Q: What does PET-OMAD-S (machine-learned potential) give for rutile GeO2 ((110) biaxial strain, ε = -1%)?
A: The E_strained − E_unstrained is 3.880 meV/atom and the mean in-plane stress σ∥ (positive = tensile) is -6.707 GPa.

Q: What does PBEsol give for La2Ru2GeSi (P4mm) (under 8 GPa pressure) (remark: without LO-TO splitting)?
A: The highest optical phonon frequency at Γ is 375 cm^-1.

Task: estimate the PBEsol+DMFT result for MnSnS4 (P2/m).
Answer: largest long-lived d-shell local moment in the paramagnetic state 3.105 Bohr magnetons and largest instantaneous d-electron local moment 3.345 Bohr magnetons

Task: estimate the PBEsol result for La2Mn2O3S2 (I4/mmm) (remark: not the ground state).
Answer: elastic stiffness constant C13 46.48 GPa, elastic stiffness constant C33 104.6 GPa, elastic stiffness constant C44 14.32 GPa, largest local spin magnetic moment μ_spin 3.212 Bohr magnetons, Poisson's ratio from the Hill-averaged bulk and shear moduli 0.336 and polycrystalline longitudinal elastic wave velocity vl 4.478 km/s

Q: What does PBEsol give for GaO (Imm2) (+0.5% uniaxial strain along [010])?
A: The ε(0) is 8.4.

Task: estimate the HSE06 result for Ba2SrMn2O8 (R-3m) ((0001) biaxial strain, ε = -1.5%).
Answer: out-of-plane strain ε⊥ for the (0001) orientation 1.076 %

Q: What does r2SCAN+rVV10 give for Ag2CdHfSe2Te2 (Fmm2)?
A: The average volume per atom is 30.1 Å3/atom.

Q: What does PBEsol give for Rb2SCl6 (Fm-3m)?
A: The theoretical minimum direct energy gap is 2.344 eV.